First-principles data

## trigonal NbS (P3m1), In<sub>Nb</sub> defect, substituted fraction x = 1/18
DFT-HSE06 results
density of states within about 0.4 eV of the Fermi energy: 0.521 states/eV per atom

## trigonal NbWMoS<sub>6</sub> (P3m1), Sb<sub>S</sub> defect (site 1 of 6), substituted fraction x = 1/24
GFN1-xTB (tight binding) results
remark: doubtful: it relaxed to a cell whose proportions differ from the given one's by over 8%
density of states within about 0.4 eV of the Fermi energy: 0.433 states/eV per atom

## La5P4Sb (C2/m), neutral La vacancy (next to 5 P and 1 Sb), 30-atom cell
r2SCAN+SOC results
density of states within about 0.4 eV of the Fermi energy: 0.462 states/eV per atom

## anti-ThCr2Si2-type La<sub>2</sub>BiO<sub>2</sub>, Sc<sub>La</sub> defect, substituted fraction x = 1/10
DFT-PBEsol results
density of states within about 0.4 eV of the Fermi energy: 0.171 states/eV per atom

## rhombohedral PdZrF<sub>6</sub> (R-3), neutral V<sub>Zr</sub> defect, 32-atom host supercell
DFT-PBEsol results
density of states within about 0.4 eV of the Fermi energy: 0.897 states/eV per atom

## AgAuCu4Ga2Te8 (Imm2)
BEEF-vdW results
density of states within about 0.4 eV of the Fermi energy: 0.477 states/eV per atom

## tetragonal Sr<sub>3</sub>Ca<sub>4</sub>Zn (P4/mmm), neutral Ca<sub>Sr</sub> defect (site 1 of 2), 32-atom host supercell
BEEF-vdW results
density of states within about 0.4 eV of the Fermi energy: 1.203 states/eV per atom

## trigonal Si<sub>5</sub>C<sub>3</sub> (P3m1), neutral V<sub>Si</sub> defect (site 3 of 5), 32-atom host supercell
DFT-HSE06 results
density of states within about 0.4 eV of the Fermi energy: 0.086 states/eV per atom